The (001) surface of Au2GeBi2 in P-1 (9.0 Å film) was studied in HSE12s (remark: doubtful: it includes the strain energy of another functional's geometry), where its surface energy equals 0.45 J/m^2.

The (100) surface of AgGaO2 in Pna21 (8.2 Å film) was studied in SCAN+rVV10 (remark: doubtful: it includes the strain energy of another functional's geometry), where its surface energy equals 1.12 J/m^2.

The (101) face of Ti5Rh4Pt in P4/mmm (11.4 Å slab) was studied in WC (remark: doubtful: it includes the strain energy of another functional's geometry), where its surface energy equals 2.51 J/m^2.

Within HSE06, the (11-20) face of Ba2AuP in R-3m (9.3 Å slab) is found to have a surface energy of 0.55 J/m^2.

The (100) surface of SrAg4 in I4/mmm (8.6 Å film) was studied in r²SCAN, where its surface energy equals 0.75 J/m^2.

The (11-20) face of Na6AsBi in P-6m2 (13.1 Å slab) was studied in optPBE-vdW (remark: doubtful: it includes the strain energy of another functional's geometry), where its surface energy equals 0.42 J/m^2.

Within HSE06, the (101) face of RaMnSbF in P4/nmm (8.2 Å slab) (remark: not the ground state; doubtful: it includes the strain energy of another functional's geometry) is found to have a surface energy of 0.66 J/m^2.

The (100) face of Ti4MoIr3 in I4/mmm (6.6 Å slab) was studied in r²SCAN, where its surface energy equals 2.47 J/m^2.

The (100) face of Pt2CuGa in I4/mmm (6.0 Å slab) was studied in HSE06 (remark: doubtful: it includes the strain energy of another functional's geometry), where its surface energy equals 1.72 J/m^2.

The (110) face of Fe5Pt3Pd2 in P4/mmm (7.6 Å slab) was studied in PBEsol, where its surface energy equals 2.43 J/m^2.

The (010) face of Mg5Rh6Bi in Cmmm (6.6 Å slab) was studied in PBEsol, where its surface energy equals 1.83 J/m^2.

Within r2SCAN+D3(BJ)-ATM, the (010) face of In2Ga3As3Sb2 in Cm (8.5 Å slab) is found to have a surface energy of 0.62 J/m^2.

The (100) face of NaAlI4 (sodium tetraiodoaluminate) in I-4 (10.7 Å slab) was studied in r²SCAN, where its surface energy equals 0.04 J/m^2.

The (100) face of TaNb2Mo3 in Pmma (9.1 Å slab) was studied in SevenNet-0 (machine-learned potential), where its surface energy equals 2.38 J/m^2.

Within r²SCAN, the (10-10) face of BaHfS3 (barium hafnium sulfide) in R-3c (6.1 Å slab) is found to have a surface energy of 0.69 J/m^2.

Within BEEF-vdW, the (11-20) face of BaCa2Zn2Ga2 in R-3m (11.4 Å slab) (remark: doubtful: it includes the strain energy of another functional's geometry) is found to have a surface energy of 0.71 J/m^2.